Computed values

RPBE predicts that Ni-doped Σ7 (321)[$\bar{1}$11] symmetric tilt grain boundary in fcc Cu (A = 0.96 nm² per solute) (remark: the same calculation in r2SCAN missed its lab check) has a ΔE$_{seg}$ for the most stable segregation site, bulk Cu substitutional reference (negative = attractive) of 0.01 eV.